First-principles data

We ran r2SCAN meta-GGA on an O atom (bonded to 3 Ga and 1 Zn; 2.92 Å from the defect) at an O vacancy (charge 0; the missing O was bonded to 1 In and 2 Ga; nearest metals Ga at 1.3 Å, Ga at 1.7 Å, In at 2.5 Å, Ga at 3.1 Å and Ga at 3.4 Å) in amorphous oxide with a metal composition of In:Ga:Zn = 1:4:1 (remark: not checked against measurements; a learned potential made the glass; with the core hole its sign may differ) and found that its initial-state ΔBE(O 1s) vs. the O mean in the defect-free film is 0.50 eV and its initial-state ΔBE(O 1s) vs. the same atom without the defect is 0.10 eV. When a single germanium solute atom on a substitutional site 3.6 Å below the (100) surface of copper is calculated with RPBE on rescaled rev-vdW-DF2 geometries (remark: the same calculation in rev-vdW-DF2 missed its lab check on pure metals), the substitutional formation energy E_form (Ge supplied by solid germanium, Cu removed to solid copper) is 0.01 eV and the segregation energy ΔE_seg referenced to a like site 5.4 Å beneath the surface (negative values favour this site) is 0.01 eV. When an O atom (bonded to 1 In, 1 Ga and 2 Zn; 3.44 Å from the defect) at interstitial H (charge -1; as a hydroxyl; nearest metals Zn at 2.6 Å, In at 2.8 Å, Ga at 2.9 Å, Ga at 2.9 Å and In at 3.1 Å) in amorphous InGaZnO4 of low density (5.53 g/cm³) is calculated with r2SCAN meta-GGA (remark: not checked against measurements; a learned potential made the glass; it may ionize in a larger cell; metals trap two of the electrons, and in HSE06 such forms are almost never as stable as charge +1; without the cell's charged background, about 0.2 eV higher per unit of positive charge; with the core hole its sign may differ), the initial-state ΔBE(O 1s) vs. the O mean in the defect-free film is -0.17 eV and the initial-state ΔBE(O 1s) vs. the same atom without the defect is -0.36 eV. When the F-O pair (F_i–O_i) in Si-I (charge 0, spin 1/2, about Cs symmetry, nucleus: Si with 4 Si at 2.34 to 2.36 Å, 5.39 Å from the atom with the most spin, mean of 2 alike) is calculated with PBEsol on HSE06 geometries (remark: this charge is never the stable one), the net unpaired spin inside the atomic Voronoi polyhedron is 0.026 electrons. When a free-standing HfO2 slab (parent phase: polar orthorhombic Pca21, orientation: (011), cation layers: 7) (polar axis c, bare) is calculated with r2SCAN+rVV10 (remark: not checked against measurements; it may have no barrier to the lower form; only metastable), the layer-averaged bond length for cation layer 7 (layer 1 at the positive polar face) is 2.078 Å. When Sb_i in amorphous TaN (relaxed from the largest voids, mean over sites) is calculated with r2SCAN meta-GGA (remark: a learned potential made the glass), the QTAIM charge of Sb at the equilibrium position is -0.72 e, the Bader atomic volume of Sb in the relaxed resting position is 25.6 Å3, the magnetic moment of Sb at its equilibrium site is 0.0 μ_B and the nearest-neighbor distance of Sb in the relaxed structure is 2.68 Å. We ran PBE0-D3(BJ)/SMD//B3LYP-D4 on the wet-etch step in which HF in water breaks the Ga-P bond of the GaP cluster model GaCl2(H2O)-PH2 (3 further explicit waters, etchant at 1 mol/L, a path on which the metal first binds the new group) (remark: this method missed its lab check; the change with temperature is unreliable; the metal has fewer neighbors than in many solids, so may react far more easily than its film; the metal may hold too few waters; ωB97M-V's barriers on metals are below measured ones) and found that its base-10 logarithm of the per-bond Eyring rate in s⁻¹ at 80 °C and an etchant concentration of 1 mol L⁻¹ is 6.8. When the 36 Ga atoms in amorphous oxide with a metal composition of In:Ga:Zn = 1:3:2 (defect-free, quenched sample 5) is calculated with r2SCAN meta-GGA (remark: such values missed their lab check; a learned potential made the glass), the mean absolute C_Q(⁷¹Ga) (all sites) is 14.8 MHz, the average absolute nuclear quadrupole coupling constant (C_Q) of ⁷¹Ga for the 28 sites with 4-fold oxygen coordination is 15.4 MHz and the average absolute nuclear quadrupole coupling constant (C_Q) of ⁷¹Ga for the 7 sites with 5-fold oxygen coordination is 13.1 MHz.